Simulation summary

gaseous Gd(C8H17N2)3 (C8H17N2 has SMILES CC[N-]C(C)=NC(C)(C)C), from the crystal with space group P21/c, 4 formula units per primitive cell by rev-vdW-DF2 -> total dipole moment μ_tot 0.42 D, ⟨Gd–N⟩ 2.403 angstrom
pristine Ru(0001), reaction [C4H10O3P]H* + Hf(NEtMe)4 → [C4H10O3P]Hf(NEtMe)3* + HNEtMe (Hf(NEtMe)4 = tetrakis(ethylmethylamido)hafnium) at a full inhibitor layer of butylphosphonic acid (bound by BuPO3H2 → PC4H10O3* + ½ H2; 5.7 per nm²), cell footprint 1.57 nm², gas pressure set to 10 Pa by transition-state theory on r²SCAN+rVV10 (remark: not checked against measurements; a lower path may exist; from a constrained structure, not a true saddle; the reference layer relaxed to a lower form; with estimated vibrations) -> activation energy for reaction out of the adsorbed state from the Arrhenius equation at 250 °C 6.78 eV, log10 of the prefactor of the reaction from the adsorbed state in s⁻¹ at 250 °C 9.7, log10(k/s⁻¹) from the adsorbed state at 250 °C -55.5, log10 of the reactive sticking probability at 250 °C -69.5
clean, distorted cubic TaN(100) surface, N atom (bonded to N, and to Ta of the surface) of intact adsorbed N2O, coverage = 0.65/nm2 by r²SCAN on r²SCAN+rVV10 geometries (remark: the thin slab distorts; the surface is metastable, as it has a lower form; at best metastable, as a reacted form is lower) -> ground-state Bader charge of N -0.67 e, Bader atomic charge q(N) in the core-hole final state, hole charge counted -0.73 e, screening electrons gained by the adsorbate with the core hole (Bader count, which overstates charge transfer) 0.89
Ag in place of one Si atom in the top plane of the Ru/Si-terminated CsCl-type RuSi(110) surface by r²SCAN+rVV10 on rescaled rev-vdW-DF2 geometries (remark: the same calculation in rev-vdW-DF2 missed its lab check on pure metals) -> Ag_Si defect formation energy with chemical potentials from solid Ag and solid Si 1.57 eV, E_segr from a like site at 4.2 Å depth to this site (negative if exothermic) -1.52 eV
Si2N2O (Cmc21), N on O's site next to O on N's site, charge -2 by r2SCAN (remark: such values missed their lab check) -> initial-state chemical shift of the nitrogen 1s binding energy, referenced to the perfect host, for the atom with the 3rd highest value among 3 distinct kinds located 3.1 Å from the centre of the defect -1.86 eV, nitrogen 1s initial-state chemical shift in binding energy, referenced to the perfect lattice, for the atom with the 2nd highest value among 3 distinct kinds lying 3.1 Å from the centre of the defect -1.74 eV, initial-state N 1s core-level binding-energy shift relative to the perfect crystal (single atom 3.1 Å from the defect center, highest value among 3 inequivalent sites at that distance) -1.39 eV, N 1s XPS binding energy shift from the pristine host (initial-state approximation, one atom 3.4 Å away from the defect center) -1.44 eV, N 1s XPS binding energy shift from the pristine host (initial-state approximation, one atom 4.3 Å away from the defect center) -1.78 eV
Ca-substituted perovskite SrHfO₃ (6 Ca on Sr sites per 8 formula units), one quasi-random atomic arrangement, vanishing stress tensor, symmetry P21/m, pseudo-cubic axes a, b, c from shortest to longest by LDA (remark: the same calculation in PBEsol on the r2SCAN+rVV10 structure missed its lab check) -> electronic contribution to the permittivity along a 4.43, clamped-ion permittivity along the b axis 4.48, clamped-ion dielectric constant in the c direction 4.51
MoSi₂(10-11) surface reaction SiHI* → SiH* + I* (hexagonal crystal structure, Si-terminated slab) by harmonic transition-state theory on r²SCAN+rVV10//rev-vdW-DF2 (remark: the same calculation in rev-vdW-DF2 missed its lab check on barriers; the surface itself rearranges) -> log₁₀ of the forward rate constant kf (s⁻¹) at 200 °C 9.1, log₁₀ of the forward rate constant kf (s⁻¹) at 300 °C 9.7, log₁₀ of the forward rate constant kf (s⁻¹) at 400 °C 10.2, common logarithm of the rate constant of the back reaction in s⁻¹ per site, at 300 °C and unit coverages 3.5
amorphous TiO₂ substrate (OH coverage 4.1 nm⁻²) on which Mo(CO)₆ has reacted to give surface-bound Mo(CO)₅ and free CO, reaction Mo(CO)5* + H2 → Mo(CO)5(H2) (which leaves the surface), cell footprint 1.46 nm², gas pressure set to 10 Pa by transition-state theory on HSE06-D3(BJ)//r²SCAN+rVV10 (remark: not checked against measurements; one patch of a glass that a learned potential made) -> activation energy for reaction out of the adsorbed state from the Arrhenius equation at 250 °C 0.73 eV, log10(k/s⁻¹) from the adsorbed state at 250 °C 4.4, log10(k_rev/s⁻¹) at 250 °C 8.2, Arrhenius-form activation energy for release of the gaseous product from the surface at 250 °C 0.74 eV, 250 °C desorption rate constant of the gaseous product, as log10(k/s⁻¹) 10.9, log10 of the reactive sticking probability at 250 °C -8.0
gas-phase reaction SiI3OC(CH3)(CHC(CH3)(O)) → CH3CCC(CH3)O + SiI3OH by optB88-vdW//PBE0-D3(BJ) (remark: the same calculation in ωB97M-V missed its lab check on main-group barriers) -> ΔH‡ at 298 K for one step 280.9 kJ mol⁻¹
AlN(0001) with 75% F coverage relative to the top-layer Al sites, Cl atom (bonded to Hf; one of 2 alike) of intact adsorbed HfCl4, coverage = 1.00/nm2 by r²SCAN ΔSCF on r²SCAN+rVV10 geometries (remark: its lab check passed, but had no case like this; the slab has an unscreened polarization field; the slab's own field lowers the top's lines by roughly 0.55 eV against the substrate's; a bond of the surface opens) -> chlorine 2p3/2 ionisation energy referred to the adsorbate-free surface's vacuum level after calibration against a single measured line 204.81 eV
an extra Mg atom in amorphous SiBCN with 8% H, mean over cells' lowest sites by HSE06 on r²SCAN geometries (remark: not checked against measurements; the glass is a bond-switching model; the guest binds to a flaw of the glass in some cells; a charge between them is left out, as it didn't stay on the guest) -> (2+/0) charge transition level above the VBM 0.71 eV
Ge-site-doped SiGe (F-43m) with 7.3×10²⁰ B atoms per cm³ (3.12% of that sublattice), ordered alloy supercell, periodic charge-neutral doping, pristine r2SCAN lattice constants, SOC not included by TASK on r²SCAN geometries (remark: not checked against measurements) -> p/NA 1
6-atom Cu nucleus on H-terminated Si(110) (1 H per top Si), lowest-energy structure found, unreacted with the surface by r²SCAN+rVV10 (remark: this method missed its lab check; a larger cell may hold a lower, longer shape; rests on an intact structure that is metastable against reacting with the surface) -> Eb/n relative to isolated adatoms (positive = attractive) 0.82 eV, E_(N−1) + E1 − EN (adsorbed clusters and isolated adatom) 1.96 eV, energy per atom relative to the bulk metal 1.52 eV, Eb = (E_slab + n E_atom − E_cluster/slab)/n 2.61 eV, binding energy relative to separate adsorbed clusters of 4 and 2 atoms (positive if bound) 1.68 eV, binding energy relative to separate adsorbed clusters of 3 and 3 atoms (positive if bound) 2.60 eV
CoCp adsorbed on Si-terminated CoSi2(111) precovered with 2.0 Co(Cp) per nm², slab area 1.49 × 10⁻¹⁴ cm² per cell by RPBE//rev-vdW-DF2 (remark: the same calculation in rev-vdW-DF2 missed its lab check on clean surfaces) -> formation energy relative to Co(s), CH₄(g) and H₂(g) 6.11 eV
regular near-interface Si-Si bond in SiO₂/Si(001) after S addition (model 2), distance from interface 1 into the Si: 1.9 Å by HISS (remark: one site in one model; the passivant doesn't stay bonded at the defect; the defect moves or rebonds away from this site; not checked against measurements) -> detachment energy of sulfur as a free atom, with the charge state staying at 0 3.26 eV, E_bind (isolated S atom reference, EF = E_VBM(Si), > 0 if bound) 3.26 eV, sulfur binding energy referenced to the free atom for a Fermi level in the middle of the silicon band gap (positive when bound) 3.26 eV, dissociation energy to release a free S atom with the Fermi level at the CBM of Si (positive if bound) 3.26 eV
a single Si adatom on Ir(111) by transition-state theory on r²SCAN+rVV10 (remark: this method missed its lab check on barriers) -> hopping rate per path in the easiest direction at 25 °C 6.7e+06 s⁻¹, hopping rate per path in the easiest direction at 100 °C 1e+08 s⁻¹, hopping rate per path in the easiest direction at 250 °C 2.3e+09 s⁻¹, hopping rate per path in the easiest direction at 400 °C 1.3e+10 s⁻¹